Relaxed structures from a DFT study of interstitial H in amorphous In-Al-Zn oxide (In:Al:Zn = 3:1:2)

They can include metastable forms and reference structures, such as a clean host or a free molecule. Learned potentials proposed many of the starting structures, and made any amorphous part.

A periodic cell (Al11HIn33O88Zn22, charge -1), relaxed in r2SCAN:
155
Lattice="12.4823 0 0 0 12.4823 0 0 0 12.4823" pbc="T T T"
O 4.777 4.587 0.106
O 1.241 9.196 0.071
O 0.16 3.133 0.168
O 2.134 5.463 0.153
Al 7.178 8.62 0.234
O 6.814 6.928 0.448
In 4.14 9.876 0.407
O 11.025 11.585 0.404
In 0.746 11.165 0.525
Zn 6.261 3.455 0.641
In 12.448 5.136 0.56
In 8.702 6.034 0.704
O 2.978 2.415 0.755
Zn 9.296 3.139 0.944
Al 1.237 1.993 0.99
O 6.154 9.782 1.006
Zn 10.298 9.852 1.02
O 2.93 11.497 0.996
H 5.611 11.998 0.977
O 8.73 8.658 1.065
O 10.447 4.791 1.233
In 2.078 7.563 1.162
Al 9.795 0.245 1.262
In 4.455 0.846 1.266
O 7.979 0.799 1.332
O 12.478 7.08 1.309
In 3.343 4.429 1.58
Zn 7.128 11.324 1.821
O 9.187 11.24 2.197
O 10.764 1.339 2.304
O 5.678 2.544 2.263
O 3.226 9.087 2.385
O 3.036 6.301 2.621
O 1.103 1.654 2.68
O 0.334 4.614 2.677
O 8.889 6.661 2.738
O 0.617 11.124 2.699
O 8.638 3.467 2.824
Al 8.978 8.441 2.822
O 10.749 8.727 2.867
In 11.064 3.407 3.03
In 11.303 6.604 2.969
In 2.688 10.995 3.133
O 3.752 0.391 3.214
In 7.537 1.66 3.207
O 3.194 3.693 3.622
O 6.758 12.046 3.623
In 12.122 0.452 3.687
Zn 3.844 7.86 3.706
Zn 12.04 9.817 3.832
Zn 5.165 3.509 3.892
Zn 2.519 1.75 4.033
O 8.154 9.36 4.02
In 1.766 5.287 4.106
In 8.274 5.122 4.193
O 10.506 5.099 4.261
O 5.999 5.133 4.448
In 8.861 11.376 4.36
O 0.202 6.851 4.535
O 8.899 0.965 4.628
O 11.05 11.332 4.619
O 11.554 2.344 4.743
In 5.122 0.231 4.799
O 6.277 2.133 4.894
O 5.244 8.204 5.06
O 3.402 10.891 5.146
O 2.791 7.018 5.24
O 0.953 9.537 5.206
O 1.151 0.6 5.279
Zn 7.245 8.351 5.351
O 8.228 6.714 5.561
Al 1.228 7.853 5.576
O 3.721 1.626 5.707
Zn 9.877 2.1 5.755
Zn 11.636 5.34 5.787
O 8.504 3.767 5.916
O 0.909 4.445 5.875
In 4.931 6.246 5.864
Zn 1.607 11.294 6.067
In 0.5 2.396 6.279
Al 7.174 2.675 6.302
In 4.713 9.835 6.47
Zn 11.113 10.75 6.49
O 9.077 11.111 6.547
O 5.6 11.725 6.528
Zn 4.014 3.196 6.734
O 10.77 8.872 6.857
O 3.611 5.04 7.113
O 6.966 9.349 7.065
O 0.722 7.26 7.16
In 8.422 5.726 7.337
Zn 3.373 0.752 7.448
O 7.955 1.454 7.357
O 11.067 2.013 7.377
O 5.926 3.277 7.37
O 10.736 5.922 7.415
Zn 1.722 5.582 7.544
Zn 8.973 9.275 7.485
O 0.127 11.442 7.525
In 7.403 11.885 7.47
O 6.162 6.201 7.571
Al 11.527 7.55 7.644
O 2.148 2.388 7.701
O 4.423 8.64 8.12
O 2.946 11.481 8.148
Zn 11.872 0.488 8.425
O 4.987 1.095 8.648
O 8.463 7.54 8.562
O 0.535 4.468 8.678
In 6.407 8.05 8.674
In 9.399 2.3 8.798
O 8.475 4.275 8.76
Al 6.113 2.418 8.934
Zn 1.308 10.576 8.904
In 4.735 5.374 8.951
Al 1.379 3.015 9.146
O 6.622 11.312 9.337
O 11.327 7.542 9.397
O 9.267 10.163 9.405
In 11.29 5.328 9.55
O 2.843 6.191 9.649
O 1.568 8.822 9.575
O 0.478 1.633 9.712
In 4.519 11.806 9.675
O 10.45 0.611 9.781
O 7.569 2.014 9.921
O 5.231 3.635 9.887
In 3.513 8.274 10.047
O 5.387 6.975 10.182
O 10.506 3.535 10.289
In 9.435 8.08 10.347
Al 7.804 10.567 10.358
O 2.315 3.641 10.482
O 0.303 11.232 10.537
Zn 8.562 4.465 10.635
Zn 1.569 0.264 10.69
O 4.285 10.12 10.812
In 10.623 11.229 10.78
O 3.378 0.648 10.875
Al 1.93 5.331 10.863
O 0.255 5.995 11.026
In 0.15 8.307 10.99
O 7.463 8.95 10.985
In 3.99 2.641 11.236
O 9.489 6.175 11.205
In 11.533 1.938 11.305
O 10.789 9.178 11.592
O 8.438 11.607 11.587
In 7.661 1.054 11.73
O 5.697 1.766 12.13
Zn 5.159 6.435 12.091
O 3.735 7.835 12.281
O 0.704 0.693 12.425
O 9.77 1.588 12.358
O 7.917 4.129 12.424

A periodic cell (Al11HIn33O88Zn22, charge -1), relaxed in HSE06:
155
Lattice="12.4823 0 0 0 12.4823 0 0 0 12.4823" pbc="T T T"
O 4.774 4.611 0.124
O 1.181 9.191 0.091
O 0.177 3.127 0.161
O 2.125 5.462 0.152
Al 7.182 8.636 0.239
In 4.147 9.887 0.4
O 11.024 11.589 0.401
O 6.811 6.951 0.461
In 0.751 11.167 0.544
Zn 6.253 3.472 0.628
In 12.453 5.123 0.57
In 8.688 6.039 0.717
O 2.991 2.407 0.753
H 5.579 12.004 0.944
Al 1.247 1.984 0.988
Zn 9.293 3.149 0.956
O 6.154 9.804 0.992
Zn 10.284 9.862 1.01
O 2.925 11.473 0.999
O 8.724 8.673 1.079
O 10.454 4.797 1.245
In 2.072 7.575 1.161
Al 9.804 0.26 1.262
O 7.99 0.817 1.327
In 4.492 0.878 1.296
O 0.013 7.049 1.337
In 3.328 4.435 1.566
Zn 7.143 11.33 1.823
O 9.194 11.258 2.199
O 10.773 1.349 2.308
O 5.699 2.539 2.262
O 3.224 9.08 2.388
O 3.012 6.296 2.609
O 1.115 1.637 2.673
O 0.339 4.581 2.676
O 8.881 6.661 2.74
O 0.633 11.131 2.71
O 8.643 3.465 2.842
Al 8.982 8.439 2.824
O 10.749 8.715 2.866
In 11.068 3.409 3.04
In 11.294 6.601 2.964
In 2.705 10.987 3.124
O 3.77 0.375 3.219
In 7.553 1.657 3.211
O 3.201 3.698 3.597
O 6.76 12.061 3.613
In 12.129 0.458 3.684
Zn 3.823 7.841 3.709
Zn 12.037 9.825 3.823
Zn 5.174 3.508 3.881
Zn 2.531 1.74 4.027
O 8.164 9.359 4.021
In 1.758 5.276 4.089
In 8.282 5.113 4.205
O 10.506 5.102 4.249
In 8.866 11.377 4.357
O 6.001 5.125 4.458
O 0.187 6.828 4.531
O 8.896 0.955 4.63
O 11.051 11.34 4.615
O 11.552 2.339 4.742
In 5.137 0.242 4.799
O 6.288 2.129 4.892
O 5.229 8.173 5.069
O 3.384 10.859 5.145
O 2.768 6.99 5.236
O 0.93 9.513 5.208
O 1.149 0.612 5.277
Zn 7.243 8.335 5.338
O 8.213 6.686 5.576
Al 1.21 7.833 5.567
O 3.735 1.622 5.71
Zn 9.876 2.093 5.758
Zn 11.638 5.354 5.777
O 8.51 3.757 5.916
O 0.906 4.427 5.857
In 4.945 6.223 5.874
Zn 1.587 11.281 6.046
In 0.489 2.39 6.279
Al 7.186 2.667 6.301
In 4.718 9.819 6.452
Zn 11.099 10.741 6.486
O 9.053 11.111 6.541
O 5.625 11.689 6.484
Zn 4.032 3.184 6.758
O 10.755 8.868 6.879
O 3.624 5.037 7.122
O 6.964 9.313 7.056
O 0.706 7.249 7.152
O 7.97 1.45 7.358
O 11.072 2.015 7.383
O 5.941 3.262 7.37
In 8.42 5.728 7.357
O 10.738 5.916 7.42
Zn 3.366 0.749 7.451
Zn 1.722 5.564 7.494
Zn 8.959 9.284 7.502
O 0.115 11.447 7.515
In 7.393 11.898 7.466
O 6.147 6.188 7.589
Al 11.517 7.545 7.65
O 2.135 2.383 7.698
O 4.427 8.668 8.124
O 2.939 11.49 8.163
Zn 11.876 0.493 8.444
O 5.015 1.071 8.626
O 8.449 7.534 8.582
O 0.566 4.478 8.682
In 6.395 8.039 8.658
In 9.399 2.308 8.803
O 8.484 4.276 8.764
Al 6.117 2.409 8.933
Zn 1.296 10.576 8.897
In 4.723 5.38 8.975
Al 1.39 3.019 9.148
O 6.624 11.296 9.319
O 11.32 7.523 9.403
O 9.272 10.171 9.412
In 11.329 5.326 9.534
O 1.563 8.826 9.595
O 0.475 1.655 9.723
O 2.859 6.201 9.681
In 4.517 11.797 9.662
O 10.452 0.629 9.795
O 7.572 2.011 9.919
O 5.205 3.618 9.867
In 3.511 8.285 10.044
O 5.384 6.99 10.18
O 10.522 3.558 10.278
In 9.429 8.085 10.351
Al 7.807 10.573 10.352
O 2.326 3.644 10.481
O 0.287 11.252 10.512
Zn 8.598 4.499 10.642
Zn 1.561 0.276 10.696
O 3.378 0.657 10.829
O 4.274 10.127 10.81
In 10.622 11.241 10.782
Al 1.927 5.331 10.865
O 0.253 5.993 11.035
In 0.14 8.311 10.986
O 7.479 8.966 10.998
In 3.987 2.623 11.23
O 9.463 6.208 11.241
In 11.533 1.957 11.304
O 10.784 9.186 11.573
O 8.429 11.629 11.569
In 7.67 1.068 11.73
O 5.705 1.782 12.124
Zn 5.153 6.465 12.101
O 3.715 7.86 12.282
O 0.709 0.682 12.433
O 9.781 1.603 12.361
O 7.925 4.141 12.433

A periodic cell (Al11In33O88Zn22), relaxed in r2SCAN:
154
Lattice="12.4823 0 0 0 12.4823 0 0 0 12.4823" pbc="T T T"
O 4.805 4.543 0.083
O 2.139 5.449 0.149
O 1.34 9.246 0.074
O 0.116 3.119 0.194
Al 7.151 8.718 0.248
In 4.098 9.824 0.333
O 11.025 11.589 0.418
In 12.438 5.14 0.536
O 6.758 7.035 0.521
In 0.713 11.166 0.518
Zn 6.255 3.384 0.632
O 2.957 2.437 0.728
In 8.631 6.062 0.728
O 6.154 10.029 0.871
Al 1.227 2.005 0.997
Zn 9.302 3.189 0.951
Zn 10.327 9.839 1.044
O 3.179 11.574 1.013
O 8.67 8.773 1.129
In 2.096 7.543 1.156
Al 9.822 0.248 1.302
O 7.952 0.704 1.345
In 4.37 0.903 1.329
O 10.438 4.829 1.251
O 0.006 7.105 1.257
In 3.361 4.433 1.56
Zn 7.281 11.246 1.89
O 5.666 2.515 2.257
O 3.267 9.08 2.349
O 9.277 11.261 2.288
O 10.761 1.334 2.366
O 3.057 6.297 2.611
O 1.113 1.671 2.691
O 0.339 4.647 2.661
O 8.886 6.687 2.74
O 0.682 11.123 2.679
O 8.629 3.443 2.833
In 11.317 6.599 2.94
Al 8.988 8.463 2.857
O 10.768 8.73 2.863
In 11.099 3.411 3.027
In 2.748 10.976 3.125
O 3.759 0.407 3.243
In 7.537 1.638 3.217
O 3.203 3.692 3.606
O 6.714 12.062 3.57
In 12.158 0.452 3.71
Zn 3.868 7.85 3.693
Zn 12.072 9.818 3.833
Zn 5.165 3.519 3.888
Zn 2.514 1.763 4.069
In 1.783 5.292 4.104
O 8.172 9.392 4.059
In 8.284 5.121 4.193
O 10.512 5.097 4.25
O 6.018 5.132 4.438
In 8.915 11.387 4.429
O 0.208 6.861 4.519
O 11.095 11.332 4.645
In 5.125 0.229 4.824
O 8.802 0.964 4.76
O 11.558 2.35 4.756
O 6.253 2.139 4.883
O 5.268 8.196 5.05
O 3.431 10.887 5.13
O 2.801 7.024 5.224
O 0.971 9.545 5.22
O 1.157 0.607 5.302
Zn 7.266 8.344 5.375
O 8.258 6.709 5.561
Al 1.236 7.852 5.574
O 3.715 1.615 5.718
Zn 9.88 2.16 5.736
Zn 11.653 5.361 5.773
O 8.5 3.745 5.925
O 0.919 4.445 5.866
In 4.944 6.242 5.866
Zn 1.646 11.299 6.095
In 0.491 2.409 6.304
Al 7.132 2.695 6.296
In 4.718 9.811 6.461
Zn 11.158 10.73 6.514
O 5.628 11.686 6.514
O 9.112 11.137 6.6
Zn 3.985 3.197 6.722
O 10.782 8.866 6.874
O 3.617 5.044 7.104
O 6.995 9.34 7.09
O 0.729 7.251 7.157
In 8.438 5.72 7.343
O 11.02 2.011 7.39
O 5.878 3.32 7.356
O 10.75 5.912 7.417
Zn 3.369 0.749 7.467
O 7.737 1.51 7.519
Zn 8.992 9.268 7.508
In 7.403 11.873 7.485
Zn 1.748 5.59 7.569
O 6.19 6.18 7.559
O 0.139 11.45 7.561
O 2.142 2.364 7.713
Al 11.539 7.543 7.662
O 4.438 8.589 8.09
O 2.947 11.435 8.09
Zn 11.841 0.49 8.428
O 5.005 1.057 8.627
O 8.483 7.521 8.576
O 0.547 4.438 8.663
In 6.422 8.015 8.676
In 9.384 2.307 8.826
O 8.447 4.261 8.768
Al 6.202 2.342 8.859
In 4.796 5.282 8.933
Zn 1.314 10.55 8.914
Al 1.384 2.994 9.16
O 11.333 7.52 9.419
O 9.29 10.134 9.424
O 6.642 11.318 9.361
In 11.318 5.308 9.529
O 2.868 6.133 9.62
O 1.564 8.792 9.587
In 4.521 11.765 9.637
O 0.449 1.632 9.725
O 10.435 0.612 9.81
O 5.289 3.537 9.884
O 7.587 2.041 10.023
In 3.518 8.205 9.998
O 5.409 6.906 10.166
O 10.493 3.554 10.31
In 9.445 8.064 10.367
Al 7.819 10.546 10.362
O 2.331 3.606 10.492
Zn 8.541 4.473 10.648
O 0.298 11.203 10.565
Zn 1.537 0.252 10.673
O 3.347 0.611 10.795
O 4.267 10.067 10.75
In 10.623 11.211 10.79
Al 1.959 5.301 10.859
O 0.279 5.97 11.011
In 0.169 8.295 11.026
O 7.461 8.937 10.988
In 4.016 2.562 11.192
In 11.505 1.943 11.311
O 9.425 6.185 11.256
O 10.81 9.156 11.633
O 8.479 11.563 11.598
In 7.692 0.997 11.754
Zn 5.196 6.404 12.075
O 5.637 1.523 12.221
O 3.741 7.787 12.251
O 0.742 0.677 12.447
O 9.766 1.599 12.421
O 7.88 4.138 12.45

A periodic cell (Al11HIn33O88Zn22, charge +1), relaxed in r2SCAN:
155
Lattice="12.4823 0 0 0 12.4823 0 0 0 12.4823" pbc="T T T"
O 0.766 0.66 0.007
O 4.762 4.567 0.006
O 1.391 9.276 0.077
O 0.125 3.134 0.194
O 2.135 5.477 0.185
Al 7.174 8.673 0.298
In 4.111 9.828 0.328
In 12.419 5.177 0.476
In 0.651 11.148 0.508
O 10.972 11.59 0.462
Zn 6.253 3.461 0.565
O 6.807 6.977 0.579
O 2.97 2.404 0.781
In 8.667 5.968 0.762
O 6.16 9.977 0.881
Al 1.245 2.018 0.992
Zn 10.341 9.822 1.04
O 3.317 11.606 1.025
Zn 9.303 3.123 1.091
O 12.47 7.174 1.157
In 2.12 7.546 1.174
O 8.688 8.799 1.165
Al 9.773 0.28 1.317
O 7.973 0.835 1.338
O 10.486 4.743 1.307
In 4.569 0.862 1.524
In 3.363 4.417 1.549
Zn 7.23 11.309 1.84
O 5.547 2.753 2.208
O 9.164 11.324 2.34
O 10.678 1.367 2.401
O 3.229 9.095 2.37
O 0.466 4.85 2.597
O 3.158 6.32 2.626
O 0.867 1.95 2.706
O 9.023 6.716 2.733
O 0.666 11.194 2.67
O 8.373 3.567 2.799
In 11.5 3.371 2.947
In 11.403 6.638 2.908
Al 9.027 8.497 2.878
O 10.806 8.792 2.867
O 6.049 12.42 2.958
In 2.751 11.035 3.066
In 7.397 1.719 3.184
O 3.451 0.558 3.279
O 3.081 3.722 3.604
In 12.109 0.467 3.712
Zn 3.914 7.891 3.688
Zn 12.132 9.835 3.841
Zn 4.981 3.551 3.867
Zn 2.344 1.884 4.127
In 1.839 5.385 4.135
O 8.179 9.406 4.083
O 10.685 5.047 4.196
In 8.574 5.149 4.168
O 0.235 6.927 4.533
In 9.038 11.339 4.483
O 8.596 0.887 4.748
O 11.149 11.336 4.683
In 4.955 0.307 4.801
O 6.147 2.186 4.85
O 11.456 2.361 4.768
O 5.845 4.856 5.017
O 5.274 8.217 5.073
O 3.376 10.965 5.099
O 1.076 0.683 5.303
O 2.814 7.089 5.264
O 0.963 9.584 5.275
Zn 7.259 8.369 5.409
O 8.241 6.689 5.536
Zn 9.741 2.215 5.615
Al 1.24 7.898 5.621
O 3.632 1.657 5.77
O 0.943 4.431 5.829
Zn 11.722 5.398 5.78
Al 6.649 3.496 5.926
O 8.401 3.788 5.891
In 4.807 6.417 6.101
Zn 1.611 11.368 6.059
O 5.853 11.481 6.092
H 7.955 1.221 6.418
In 0.379 2.455 6.354
In 4.577 9.869 6.465
Zn 11.199 10.725 6.572
O 9.169 11.084 6.618
Zn 3.808 3.232 6.794
O 10.833 8.858 6.895
O 3.574 5.072 7.232
O 0.749 7.25 7.19
O 7.073 9.307 7.17
O 10.939 1.987 7.345
O 7.852 1.246 7.403
O 5.791 3.3 7.408
In 8.473 5.748 7.365
O 10.767 5.919 7.404
Zn 3.303 0.727 7.497
In 7.342 11.626 7.483
O 6.229 6.142 7.639
Zn 9.06 9.226 7.567
O 0.179 11.492 7.588
O 2.097 2.326 7.747
Zn 1.761 5.645 7.72
Al 11.563 7.538 7.697
O 4.433 8.444 7.971
O 3.03 11.309 7.978
Zn 11.802 0.506 8.436
O 5.089 0.848 8.423
O 0.524 4.389 8.62
O 8.525 7.489 8.629
In 6.452 7.999 8.72
Al 6.112 2.236 8.796
In 9.345 2.283 8.769
O 8.442 4.247 8.759
Zn 1.318 10.53 8.906
In 4.851 5.202 9.021
Al 1.375 2.978 9.2
O 11.348 7.507 9.448
O 6.582 11.141 9.359
In 11.341 5.296 9.519
O 9.278 10.121 9.469
O 1.571 8.781 9.589
In 4.512 11.721 9.63
O 0.413 1.632 9.75
O 2.886 6.117 9.652
O 10.412 0.616 9.816
O 7.537 1.885 9.858
O 5.198 3.372 9.874
In 3.527 8.175 9.975
O 5.418 6.9 10.188
O 10.491 3.553 10.27
In 9.471 8.049 10.424
Al 7.799 10.511 10.413
O 2.307 3.6 10.534
O 3.292 0.66 10.57
Zn 8.625 4.485 10.635
O 0.279 11.187 10.585
Zn 1.498 0.237 10.691
O 4.235 10.032 10.725
In 10.59 11.234 10.807
Al 2 5.296 10.909
O 0.316 5.954 10.98
O 7.49 8.888 11.039
In 0.193 8.298 11.06
In 11.482 1.977 11.308
In 3.968 2.513 11.3
O 9.498 6.169 11.316
O 10.837 9.174 11.648
O 8.422 11.592 11.615
In 7.694 1.066 11.725
Zn 5.208 6.436 12.116
O 5.645 1.52 12.249
O 3.756 7.792 12.263
O 9.775 1.608 12.409
O 7.939 4.071 12.407

A periodic cell (Al11HIn33O88Zn22, charge +1), relaxed in HSE06:
155
Lattice="12.4823 0 0 0 12.4823 0 0 0 12.4823" pbc="T T T"
O 0.794 0.635 0.039
O 4.762 4.599 0.047
O 1.32 9.269 0.084
O 0.143 3.126 0.168
O 2.128 5.49 0.171
Al 7.198 8.668 0.295
In 4.159 9.834 0.343
O 10.954 11.585 0.443
In 12.427 5.166 0.489
In 0.606 11.138 0.501
Zn 6.242 3.473 0.564
O 6.82 6.981 0.572
O 2.976 2.417 0.777
In 8.675 5.971 0.761
O 6.19 9.961 0.891
Al 1.252 2.015 0.99
Zn 10.331 9.814 1.023
Zn 9.296 3.124 1.101
O 3.415 11.606 1.054
O 0 7.144 1.195
In 2.108 7.568 1.168
O 8.706 8.774 1.166
Al 9.773 0.283 1.311
O 7.978 0.835 1.333
O 10.497 4.731 1.306
In 4.601 0.871 1.536
In 3.331 4.436 1.536
Zn 7.234 11.306 1.856
O 5.591 2.723 2.215
O 9.171 11.322 2.331
O 10.7 1.357 2.383
O 3.222 9.102 2.365
O 0.47 4.815 2.594
O 3.117 6.327 2.616
O 0.873 1.943 2.7
O 9.034 6.696 2.733
O 0.689 11.191 2.657
O 8.394 3.542 2.828
In 11.41 6.621 2.918
Al 9.048 8.476 2.875
O 10.818 8.774 2.866
In 11.509 3.356 2.959
O 6.064 12.417 2.976
In 2.772 11.046 3.051
In 7.41 1.702 3.192
O 3.478 0.558 3.286
O 3.097 3.734 3.575
In 12.122 0.457 3.696
Zn 3.885 7.882 3.685
Zn 12.149 9.83 3.828
Zn 4.99 3.524 3.852
Zn 2.358 1.884 4.111
In 1.831 5.365 4.129
O 8.197 9.389 4.07
O 10.699 5.035 4.195
In 8.605 5.124 4.174
O 0.236 6.899 4.539
In 9.061 11.322 4.467
O 8.6 0.855 4.74
O 11.16 11.33 4.664
In 4.96 0.314 4.811
O 11.446 2.325 4.756
O 6.155 2.166 4.855
O 5.814 4.82 5.035
O 5.259 8.184 5.076
O 3.376 10.938 5.088
O 1.082 0.674 5.284
O 2.808 7.06 5.267
O 0.961 9.558 5.276
Zn 7.257 8.342 5.379
O 8.214 6.645 5.533
Zn 9.733 2.194 5.608
Al 1.238 7.876 5.618
O 3.637 1.668 5.776
O 0.929 4.368 5.776
Zn 11.742 5.378 5.791
Al 6.646 3.475 5.932
O 8.393 3.771 5.886
In 4.806 6.377 6.083
Zn 1.609 11.352 6.053
O 5.818 11.496 6.127
In 0.376 2.423 6.329
H 7.966 1.198 6.428
In 4.591 9.851 6.434
Zn 11.196 10.708 6.559
O 9.158 11.066 6.594
Zn 3.804 3.241 6.815
O 10.823 8.843 6.891
O 7.071 9.291 7.137
O 0.741 7.252 7.192
O 10.945 2.002 7.349
O 3.577 5.085 7.264
O 7.876 1.213 7.407
O 5.796 3.29 7.418
In 8.46 5.75 7.371
O 10.763 5.911 7.403
Zn 3.303 0.747 7.511
In 7.346 11.608 7.466
O 6.203 6.151 7.641
Zn 9.054 9.221 7.563
O 0.153 11.499 7.579
O 2.068 2.331 7.743
Al 11.55 7.526 7.688
Zn 1.806 5.732 7.825
O 4.433 8.515 8.001
O 2.997 11.349 8.004
Zn 11.806 0.523 8.449
O 5.074 0.876 8.468
O 0.553 4.439 8.646
O 8.499 7.491 8.629
In 6.431 8.007 8.691
Al 6.101 2.258 8.827
In 9.337 2.292 8.759
O 8.446 4.255 8.755
Zn 1.3 10.551 8.908
In 4.845 5.227 9.04
Al 1.372 3.001 9.196
O 6.573 11.126 9.332
O 11.337 7.497 9.438
In 11.35 5.303 9.513
O 9.273 10.131 9.459
O 1.569 8.798 9.602
In 4.499 11.724 9.623
O 2.872 6.153 9.669
O 10.409 0.638 9.82
O 0.407 1.666 9.767
O 7.539 1.911 9.866
O 5.193 3.406 9.892
In 3.526 8.217 9.994
O 5.4 6.93 10.181
O 10.489 3.575 10.253
In 9.46 8.053 10.412
Al 7.792 10.516 10.395
O 2.327 3.617 10.517
O 3.294 0.659 10.584
Zn 8.628 4.498 10.639
O 0.257 11.22 10.573
Zn 1.488 0.272 10.711
O 4.236 10.059 10.747
In 10.575 11.248 10.791
Al 1.979 5.304 10.903
O 0.296 5.966 10.995
In 0.177 8.305 11.037
O 7.507 8.902 11.044
In 11.461 2.01 11.298
In 3.963 2.503 11.296
O 9.474 6.191 11.32
O 10.829 9.18 11.616
O 8.409 11.612 11.58
In 7.696 1.075 11.724
Zn 5.204 6.462 12.123
O 5.653 1.541 12.248
O 3.745 7.824 12.27
O 9.775 1.613 12.405
O 7.942 4.084 12.422

A periodic cell (Al11HIn33O88Zn22, charge +1), relaxed in r2SCAN:
155
Lattice="12.4823 0 0 0 12.4823 0 0 0 12.4823" pbc="T T T"
O 4.771 4.532 0.017
O 1.353 9.245 0.079
O 0.106 3.121 0.191
O 2.155 5.452 0.181
Al 7.15 8.667 0.244
In 4.089 9.809 0.354
O 10.998 11.581 0.435
In 12.443 5.158 0.491
O 6.78 6.975 0.512
In 0.691 11.153 0.479
Zn 6.279 3.461 0.631
In 8.642 5.984 0.744
O 2.96 2.41 0.794
O 6.145 9.969 0.851
Al 1.232 2.023 1.007
Zn 9.32 3.156 1.043
Zn 10.318 9.81 1.004
O 3.24 11.588 1.013
O 8.66 8.776 1.126
O 12.463 7.133 1.198
In 2.099 7.519 1.16
Al 9.803 0.263 1.299
O 7.986 0.77 1.314
O 10.479 4.781 1.283
In 4.52 0.852 1.503
In 3.395 4.4 1.595
Zn 7.234 11.302 1.776
O 5.51 2.718 2.227
O 9.185 11.274 2.28
O 10.714 1.322 2.4
O 3.213 9.082 2.365
O 0.447 4.773 2.613
O 3.125 6.3 2.613
O 0.881 1.923 2.722
O 8.335 3.53 2.717
O 8.93 6.696 2.731
O 0.644 11.175 2.663
Al 8.989 8.473 2.842
O 10.766 8.749 2.817
In 11.309 6.567 2.893
O 6.015 12.393 2.888
In 11.436 3.341 2.972
In 7.385 1.688 3.124
In 2.722 11.004 3.083
O 3.411 0.523 3.273
In 12.125 0.443 3.744
O 3.16 3.732 3.694
Zn 3.898 7.856 3.671
Zn 12.089 9.815 3.71
Zn 5.133 3.606 3.924
Zn 2.364 1.907 4.124
In 1.808 5.366 4.128
O 8.204 9.403 4.087
O 10.555 4.991 4.155
In 8.317 5.101 4.156
In 9.02 11.322 4.418
O 6.023 5.16 4.508
O 0.163 6.892 4.507
O 8.644 0.849 4.611
In 4.934 0.28 4.733
O 11.11 11.29 4.718
O 6.179 2.128 4.85
O 11.47 2.317 4.785
O 5.297 8.191 5.02
O 3.392 10.884 5.114
O 2.77 7.098 5.22
O 1.107 0.683 5.319
O 0.836 9.568 5.283
Zn 7.312 8.297 5.393
O 8.324 6.677 5.542
Zn 9.74 2.113 5.612
Al 1.188 7.866 5.579
Zn 11.595 5.353 5.724
O 3.666 1.605 5.789
O 8.478 3.72 5.849
O 0.875 4.448 5.837
In 4.932 6.275 5.887
O 5.917 11.49 5.982
Al 7.071 2.739 6.236
Zn 1.817 11.495 6.175
In 0.382 2.448 6.369
In 4.761 9.798 6.391
Zn 11.727 10.364 6.363
Zn 3.922 3.248 6.667
O 8.929 11.315 6.71
O 10.724 8.861 6.909
H 9.612 11.961 6.941
O 3.588 5.079 7.09
O 7.062 9.288 7.08
O 0.682 7.254 7.155
O 10.94 1.888 7.341
O 5.833 3.315 7.331
In 8.422 5.717 7.348
O 7.82 1.559 7.372
O 10.727 5.879 7.4
In 7.061 12.091 7.537
Zn 3.366 0.843 7.6
Zn 1.71 5.587 7.558
O 6.187 6.178 7.566
Zn 8.985 9.345 7.584
O 0.255 11.461 7.583
O 2.127 2.387 7.731
Al 11.486 7.506 7.663
O 3.021 11.444 8.03
O 4.47 8.637 8.072
Zn 11.851 0.454 8.441
O 5.276 0.84 8.395
O 0.525 4.396 8.614
O 8.499 7.487 8.606
In 6.442 8.02 8.679
In 9.371 2.306 8.78
Al 6.18 2.351 8.825
O 8.357 4.228 8.753
In 4.795 5.262 8.931
Zn 1.379 10.554 8.956
Al 1.396 2.998 9.195
O 6.572 11.136 9.322
O 11.332 7.497 9.422
O 9.298 10.131 9.444
In 11.353 5.306 9.522
O 2.88 6.123 9.614
O 1.57 8.783 9.582
O 0.427 1.644 9.726
In 4.516 11.728 9.653
O 10.43 0.6 9.796
O 5.173 3.438 9.817
O 7.559 1.924 9.916
In 3.529 8.195 9.98
O 10.483 3.558 10.246
O 5.405 6.904 10.153
O 3.328 0.779 10.443
In 9.453 8.041 10.39
Al 7.811 10.523 10.362
O 2.305 3.617 10.541
Zn 8.588 4.506 10.615
O 0.319 11.229 10.585
Zn 1.55 0.291 10.691
O 4.158 10.081 10.769
In 10.612 11.225 10.797
Al 2.007 5.317 10.894
O 0.321 5.972 10.987
In 0.183 8.281 11.034
O 7.478 8.908 10.992
In 11.489 1.972 11.287
In 3.999 2.598 11.317
O 9.481 6.168 11.292
O 10.828 9.166 11.615
O 8.429 11.592 11.575
In 7.689 1.058 11.74
Zn 5.189 6.404 12.068
O 5.628 1.515 12.248
O 3.743 7.778 12.249
O 9.791 1.613 12.412
O 7.924 4.08 12.388
O 0.794 0.671 12.476
